With HSE06, we obtain for a (110)-oriented surface of Hg2 O1 Rb4 (space group #12) (8.2 Å film) (remark: doubtful: it includes the strain energy of another functional's geometry) an E_surf of 0.11 J m-2.
With BEEF-vdW, we obtain for a (100)-oriented surface of Au2 In1 Ni1 (space group #139) (4.0 Å film) (remark: doubtful: it includes the strain energy of another functional's geometry) an E_surf of 0.69 J m-2.
With LDA, we obtain for a (100)-oriented surface of Ge1 Ni1 Zr1 (space group #62) (6.5 Å film) (remark: doubtful: it includes the strain energy of another functional's geometry) an E_surf of 2.43 J m-2.
Calculations on the (110) surface of YTaN2O (space group Pmc21) (12.5 Å film) with r2SCAN+D3(BJ) yield an E_surf of 1.78 J m-2.
Calculations on a (10-11)-oriented surface of Mo3 N2 (space group #167) (6.2 Å film) with PET-OMAD-S (machine-learned potential) yield an E_surf of 2.18 J m-2.
With MS-B86bl, we obtain for the (11-20) surface of TiAuAl (space group P-6m2) (10.9 Å film) (remark: doubtful: it includes the strain energy of another functional's geometry) an E_surf of 1.74 J m-2.
With HSE06, we obtain for the (010) surface of PdAu6In2 (space group C2/m) (8.2 Å film) (remark: doubtful: it includes the strain energy of another functional's geometry) an E_surf of 1.00 J m-2.
With TM, we obtain for the (10-11) surface of SrMg2Cu2Sn2 (space group R-3m) (11.5 Å film) (remark: doubtful: it includes the strain energy of another functional's geometry) an E_surf of 1.32 J m-2.